- Ag₅STe₂ [C2/c]: PET-OMAD-S (machine-learned potential) mean atomic volume 24.1 Å3/atom
- Ti6CSb [R-3], Ge substituting for Sb, 1 in 4: r2SCAN+SOC substitutional energy 0.15 eV
- IrMnNiV [Pmmm], neutral vacancy on the Ni sublattice (v_{Ni}), 32-atom supercell, referenced to the pure elements: N12 (remark: doubtful: it includes the strain energy of another functional's geometry) E_form 2.88 eV
- KNaTiF6 [P312], neutral K interstitial, 27-atom cell: HLE16 cell spin magnetic moment 1 μB, largest local magnetic moment (spin contribution) 0.374 μB
- As₄Au₂Ba₃Zn₂ [C2/m]: N12 computed Eg 0.00 eV
- Ag₃Cu₅ [P4mm], Pd substitutional on Ag (Pd_{Ag}) (site 2 of 3), site fraction 1/12: PET-OMat-S (machine-learned potential) substitutional energy -0.59 eV
- Sn2PtS6 [R-3], sheet, 1 layer: r2SCAN+D3(BJ) cleavage energy 0.31 J/m2
- CuHfPt₂ [Pmmn], (001) surface, d_slab = 9.6 Å: LDA vacuum work function 5.04 eV
- Al₆Au₂Pd [Immm], (100) surface, d_slab = 8.5 Å: r²SCAN surface energy 1.38 J/m2
- CoSe₄Ti₂, (110) slab, t ≈ 10 Å, outermost Se atoms replaced with S: GGA-PBEsol vacuum work function 4.80 eV
- AuPdPtTi [I-4m2]: GGA-PBEsol (remark: without LO-TO splitting) top zone-centre optical mode 215 cm-1
- BaBiCuTe₃ [P-1], Sb substitutional on Bi (Sb_{Bi}), site fraction 1/6: r2SCAN+rVV10 (remark: doubtful: it includes the strain energy of another functional's geometry) substitutional energy 0.41 eV